{"compound": "Mn2MoNb3", "space_group": "P4/mmm", "method": "DFT (r2SCAN)", "imaginary part of the dielectric constant due to interband transitions at 0.5 eV": 113, "imaginary part of the dielectric constant due to interband transitions at 0.75 eV": 72, "imaginary part of the dielectric constant due to interband transitions at 1 eV": 57, "imaginary part of the dielectric constant due to interband transitions at 1.25 eV": 49, "imaginary part of the dielectric constant due to interband transitions at 1.5 eV": 38, "imaginary part of the dielectric constant due to interband transitions at 2 eV": 27}
{"compound": "Ga8Mo2W", "space_group": "C2/m", "method": "DFT (r2SCAN)", "imaginary part of the dielectric constant due to interband transitions at 3 eV": 21, "imaginary part of the dielectric constant due to interband transitions at 5 eV": 21}
{"compound": "Zn3AgCu", "space_group": "Pnma", "method": "DFT (r2SCAN)", "imaginary part of the dielectric constant due to interband transitions at 3 eV": 9.2, "imaginary part of the dielectric constant due to interband transitions at 5 eV": 3.7}
{"compound": "Al2NiMn", "space_group": "P4/mmm", "method": "DFT (r2SCAN)", "imaginary part of the dielectric constant due to interband transitions at 0.5 eV": 9.4, "imaginary part of the dielectric constant due to interband transitions at 0.75 eV": 4.4, "imaginary part of the dielectric constant due to interband transitions at 1 eV": 9.8, "imaginary part of the dielectric constant due to interband transitions at 1.25 eV": 14, "imaginary part of the dielectric constant due to interband transitions at 1.5 eV": 13, "imaginary part of the dielectric constant due to interband transitions at 2 eV": 12}